Calculated properties

r2SCAN+rVV10//rev-vdW-DF2 predicts that the cleavage of adsorbed CH₃CH₂C into adsorbed CH₃CHC and one H adatom on the Si-terminated (021) face of TiSi₂ in the C49 structure (lattice constants ordered a < c < b) (remark: the same calculation in rev-vdW-DF2 missed its lab check) has a transition-state energy relative to the adsorbed reactant of 1.18 eV.
DFT (LDA) predicts that polar Pca21 HfO₂ containing 12.5 Al atoms per 100 cation sites and 3.12 compensating vacancies per 100 O sites (dopants successively filling adjacent cation sheets normal to [001]) (stress-free, Hf28Al4O62 cell, uniform polarization reversal with the polar and spacer layers swapping roles) (remark: not checked against measurements) has a ferroelectric switching barrier of 50.6 meV per formula unit, an end-point energy difference of the switching path (final minus initial) at fixed dopant arrangement of 41.6 meV per formula unit and a ½ΔP on switching, c-axis component of 40.0 μC/cm2.
HISS predicts that V_O + 2 F near the a-Al₂O₃/a-In₃GaZn₂O₈ interface (0.4 Å into the amorphous Al2O3 from interface 2) (remark: one site in one model; includes a wider rearrangement of the stack; not checked against measurements) has a passivation energy gain relative to 2 free F atoms (positive = bound), for charge 0 both with and without the added atoms of 10.87 eV.
HSE06 ΔSCF on r2SCAN+rVV10 geometries gives AlN(10-10), with one NH2 on each top Al and one H on each top N (remark: its lab check passed, but had no case like this; its calibration, in a metal, may not carry over) an E_B(Al 2p3/2) (interior site ~6 Å deep, E_vac = 0, calibrated to one experimental line) of 77.36 eV.
HISS predicts that a substitutional nitrogen impurity (N_O) in amorphous In-Ga-Zn-O of composition In:Ga:Zn = 3:1:1 (at an O site originally bonded to Zn at 1.91 Å, Zn at 1.94 Å, In at 2.10 Å) (remark: a learned potential made the glass; not checked against measurements, and a related check on crystals missed; a single hole may be bound too weakly; one site in one model; may include the glass's own relaxation) has a transition level ε(1-/0) measured down from the CBM of 0.27 eV and a transition level ε(1-/0) measured from the VBM of 2.85 eV.
DFT-r2SCAN predicts that near-interface V_N, Si₃N₄ on the polar faces of GaN (1.4 Å into the GaN from interface 1, the Ga face, (0001), of GaN against Si3N4, at a site bonded to 4 Ga) (remark: one site in one model; one charge is only metastable; the same calculation in HSE06 missed its lab check) has a thermodynamic charge-state transition energy (+3/+2) from the valence band top of GaN of -0.06 eV, a thermodynamic charge-state transition energy (+3/+1) from the valence band top of GaN of -0.10 eV, a thermodynamic charge-state transition energy (+2/+1) from the valence band top of GaN of -0.14 eV and a thermodynamic charge-state transition energy (0/-1) from the valence band top of GaN of 2.62 eV.
r2SCAN+rVV10//rev-vdW-DF2 predicts that the reaction Ru(EtCp)(dmpd)* → Ru(CH3C(CH)CHC(CH2)CH3)(EtCp)* + H* on Ru(0001) precovered with 7.5 NH per nm² (1.59 nm² cell, dmpd: 2,4-dimethylpentadienyl) (remark: the same calculation in rev-vdW-DF2 missed its lab check on clean surfaces' barriers; it binds differently on the clean surface) has a ΔE_TS relative to the clean surface (gas-phase reference for both) of 0.94 eV.
DLPNO-CCSD(T)/CBS//B3LYP-D4 plus ωB97M-V/SMD solvation gives the aqueous cleavage of the Si-Si bond of Si(OH)3-SiH3 (a cluster model of silicon) by HF (no further explicit waters, etchant at 1 mol/L, direct path with no adduct) (remark: this method missed its lab check) a Δ‡G at 25 °C (greatest increase from the reactants or any preceding local minimum) of 177.5 kJ mol⁻¹ and a per-bond log10 TST rate (rate in s⁻¹) for 1 M etchant at T = 25 °C of -18.3.
HISS gives an O vacancy binding two H atoms in amorphous In-Zn-O (In:Zn = 5:1) (remark: a learned potential made the glass; not checked against measurements) a σ[ε(+2/0)], site-to-site of 0.17 eV and a standard deviation of the (+2/0) charge transition level over sites, after any downhill hop in each charge state of 0.16 eV.
r2SCAN+rVV10 gives a short-circuited Mo(110)/wurtzite Al₀.₆₇Sc₀.₃₃N(0001)/Mo(110) capacitor (6 cation planes thick, ordered alloy with zigzag chains of the rarer cation, bcc Mo strained to fit the film, abrupt single-domain model, at the interface that the polarization points toward) (remark: not checked against measurements) a surface density of contacts between the film's Sc and the electrode's Mo of 15.7 per nm², a smallest interatomic separation between film-side Sc and electrode-side Mo of 2.78 angstrom and an average Sc–Mo contact length (Sc in the film, Mo in the electrode) of 3.44 angstrom.
harmonic transition-state theory on r2SCAN+rVV10//rev-vdW-DF2 predicts that BO* + * → B* + O* on Si-terminated NbSi₂(10-12), with * a surface site (remark: the same calculation in rev-vdW-DF2 missed its lab check on barriers; the surface itself rearranges) has a 300 °C reverse rate constant per site at unit coverages, log10(k/s⁻¹) of 0.2.
harmonic transition-state theory on RPBE//rev-vdW-DF2 predicts that the reaction RhH(PF3)2* → Rh(PF3)2* + H* on Rh(111) (remark: a bond is so stretched that an adsorbate may be little more than its pieces; a ligand is bound by another atom than usual) has a log10 k_fwd (s⁻¹) at 200 °C of 13.0, a log10 k_fwd (s⁻¹) at 300 °C of 13.1 and a log10 k_fwd (s⁻¹) at 400 °C of 13.1.